| compound | space group | case | functional | result | measured |
|---|---|---|---|---|---|
| orthorhombic TiW3 | No. 71 | - | the bands' velocities (r²SCAN, with PBEsol's spin-orbit correction) | r2SCAN plasma energy including any spin-orbit correction 5.25 eV | - |
| triclinic Zr3TiO8 | No. 1 | - | r²SCANh | total magnetic moment per atom 0.0 μB/atom | - |
| rhombohedral Bi2SnTe4 | No. 166 | - | AMSET without the carriers' screening of phonons (r²SCAN's bands fitted to HSE06's, with spin-orbit coupling) | Seebeck coefficient calculated with AMSET at 600 K and a hole concentration of 10¹⁹ cm⁻³ 161 μV/K; polar optical phonon scattering rate of holes in the pure crystal at 600 K 62.9 per ps | - |
| monoclinic Y2O2(O2) | No. 12 | temperature: 300 | DFT-HSE06 | BTE-calculated κ_latt in the direction of easiest heat flow at 300 K (DFT-HSE06) 17.86 W/mK; mean phonon thermal conductivity κph at 300 K for isotopically pure material (Boltzmann transport, HSE06) 16.94 W/mK; fractional four-phonon scattering rate Γ4/Γ_tot of heat-carrying phonons at 300 K from the HSE06 Boltzmann transport equation (BTE) 3.0 %; HSE06 BTE mean free path Λ50 at 50% thermal conductivity accumulation at 300 K 43.2 nm; aa component of the lattice thermal conductivity tensor at 300 K (phonon Boltzmann equation, DFT-HSE06) 17.56 W/mK; b-axis lattice thermal conductivity at 300 K (HSE06, phonon BTE) 17.82 W/mK | - |
| monoclinic BiTe2 | No. 12 | - | r²SCAN+rVV10 | mean atomic volume 35 Å3/atom | - |
| quartz-type BPO4 | P3121 | - | DFT-r2SCAN | mass per unit volume 3.05 g/cc; E_hull (compound itself excluded from the hull) 27 meV/atom; cohesive energy of the solid 5.94 eV/atom | density = 3.05 g/cm³ (high-pressure trigonal, quartz form, experimental density) |
| cubic Mg3ZnTe4 | No. 215 | - | r²SCAN+rVV10, from the elastic constants | compressional wave speed in the polycrystal 3.83 km/s; S-wave velocity VS of the polycrystalline aggregate 1.89 km/s; Debye temperature θD calculated from elastic constants 197 K | - |
| CdI2-type TiTe2 | - | - | r²SCAN+rVV10, from the Fermi surface | directionally averaged Drude plasma energy 2.73 eV | - |